Computed values

A P_S center (next to 2 Ac, 3 Na and 1 Y) in Na2AcYS4 (P2/m, monoclinic) (1 out of 16) was studied in DFT (PBEsol) (remark: doubtful: differences from other cells or methods may come from unequal k-meshes, smearings or other settings), where its max. atomic spin moment m_s equals 0.511 μ_B.

A V_Cl^{0} center (3-fold site) in EuCl2 (Pnma, orthorhombic) (24-atom supercell) was studied in DFT (PBEsol), where its calculated largest energy gap near the Fermi level equals 0.574 eV and its calculated gap between the highest occupied and lowest unoccupied levels equals 0.574 eV.

Within LDA+U, the (110) surface of NiTaO4 (I41md) (11.6 Å film) is found to have a max. atomic spin moment m_s of 1.051 μ_B.

Within HSEsol, a slab cut parallel to the (110) plane of TiMnRhGe (~13 Å thick, outermost Ge replaced by Pb) is found to have a magnetic moment of 0.33 μB/atom.

Within HSE06 hybrid DFT, a Se_Pb^{0} center in PbCdSeTe (R3m, rhombohedral) (28-atom supercell, referenced to the pure elements) (remark: doubtful: it includes the strain energy of another functional's geometry) is found to have a ΔE_f of 2.15 eV.

CaAg2Zn2 (I4/mmm, tetragonal) was studied in r2SCAN meta-GGA, where its electronic DOS in a window of about ±0.4 eV centered on the Fermi energy equals 0.411 states/eV per atom.

Fe3CoPt4Ni6 (Pm, monoclinic) was studied in r2SCAN meta-GGA (remark: doubtful: it includes the strain energy of another functional's geometry), where its Co2Pt2Ni3–Fe2Pt2Ni3 mixing energy (R-3m endmembers as reference) equals -10.90 meV atom⁻¹.

The (110) face of HgZn2S3 (Cmc21, orthorhombic) (slab thickness = 7.6 Å) was studied in r2SCAN+D4, where its valence band maximum below the vacuum level equals 6.25 eV.

Within HSEsol, a N_i^{0} center in Ti3Rh2NiGaAl2 (Amm2, orthorhombic) (27-atom supercell) is found to have an electronic DOS in a window of about ±0.4 eV centered on the Fermi energy of 0.288 states/eV per atom.

Within HSE06 hybrid DFT, a V_S^{0} center (site 2 of 5) in Cd8S7Se (Pmm2, orthorhombic) (32-atom supercell) is found to have a calculated largest energy gap near the Fermi level of 2.006 eV and a calculated gap between the highest occupied and lowest unoccupied levels of 2.006 eV.

The (110) face of CsBr2 (I4/mmm, tetragonal) (slab thickness = 13.8 Å) was studied in HLE17, where its electron affinity χ equals 4.72 eV.

Within HISS, the (100) face of V8Mo (I4/mmm, tetragonal) (slab thickness = 17.9 Å) is found to have a calculated band gap E_g of 0.00 eV.

The (100) face of InAlAsSb (Pmmn, orthorhombic) (slab thickness = 17.5 Å) was studied in GAM, where its WF equals 3.87 eV.

The (100) surface of Ag4Al3 (Immm) (4.6 Å film) was studied in r2SCAN meta-GGA, where its surface energy per unit area equals 1.11 J m⁻².

Within optB88-vdW, the (11-20) face of VCoSi (P63mc, hexagonal) (slab thickness = 3.9 Å) is found to have an electronic DOS in a window of about ±0.2 eV centered on the Fermi energy of 0.969 states/eV per atom.

A Cd_Ni center in BaNiO3 (P63mc, hexagonal) (1 out of 6) was studied in DSH, where its total spin magnetic moment of the cell equals 2 μ_B and its max. atomic spin moment m_s equals 1.073 μ_B.

Within r2SCAN meta-GGA, the (100) face of Ba3Al2Ge2 (Immm, orthorhombic) (slab thickness = 10.8 Å) is found to have an electronic DOS in a window of about ±0.2 eV centered on the Fermi energy of 0.916 states/eV per atom.

Hf2NbTe6 (C2/m, monoclinic) was studied in r2SCAN+D3(BJ), where its volume equals 30.0 Å³/atom.

Within HSE06 hybrid DFT, RhPtAl2 (Cmmm, orthorhombic) is found to have an electronic DOS in a window of about ±0.4 eV centered on the Fermi energy of 0.219 states/eV per atom.

Within PET-OMat-S (machine-learned potential), La6In2N (Fm-3m, cubic) is found to have a bulk modulus B_0 of 40 GPa.

Within HSE06+D3(BJ), SbAs3P12 (R3m, rhombohedral) (remark: doubtful: it includes the strain energy of another functional's geometry) is found to have an E_f of 0.16 eV per atom.

Within r2SCAN meta-GGA, the (001) surface of EuH2 (Pnma) (3.5 Å film) is found to have a valence band maximum below the vacuum level of 2.37 eV.

Within HISS, Pb2SnSTe2 (P3m1) is found to have a calculated minimum direct band gap of 0.908 eV.

Pd4Pt4In (I4/mmm) was studied in DFT (PBEsol), where its E_f equals -0.22 eV per atom.

A two-dimensional structure of Nb2RhS6 was studied in DFT-LDA, where its electronic DOS in a window of about ±0.4 eV centered on the Fermi energy equals 0.412 states/eV per atom.

Within r2SCAN meta-GGA, the (110) face of Zr3Ag5 (P4/mmm, tetragonal) (slab thickness = 11.8 Å) is found to have an electronic DOS in a window of about ±0.2 eV centered on the Fermi energy of 0.619 states/eV per atom.

A Zn_In center (next to 4 As) in In5As3S3 (Pm, monoclinic) (1 out of 15) was studied in HSE06 hybrid DFT, where its calculated largest energy gap near the Fermi level equals 0.767 eV and its calculated gap between the highest occupied and lowest unoccupied levels equals 0.000 eV.

Rh3Cu4 (I4/mmm) was studied in SCAN+rVV10, where its electronic DOS in a window of about ±0.2 eV centered on the Fermi energy equals 0.914 states/eV per atom.

Within DFT (PBEsol), an In_Zr center in ScZrRh2 (Fm-3m, cubic) (1 out of 8) (remark: doubtful: the average over energy may be far from the value at the Fermi level itself, and can even change the other way) is found to have an electronic DOS in a window of about ±0.4 eV centered on the Fermi energy of 0.729 states/eV per atom.

A vanadium dopant on a Nb site (next to 12 Co, 1 Nb and 3 W) in TaNb2WCo8 (P3m1, trigonal) (1 out of 6) was studied in r2SCAN meta-GGA, where its substitutional energy equals 0.30 eV.

The (100) face of Mn2ZrGe2 (I4/mmm, tetragonal) (slab thickness = 3.8 Å) was studied in r2SCAN+rVV10, where its WF equals 4.50 eV.

Within r2SCAN meta-GGA, K2Sc2Bi2Se (I4/mmm, tetragonal) is found to have a length of lattice vector a of 5.091 Å and a unit-cell edge length c of 17.97 Å.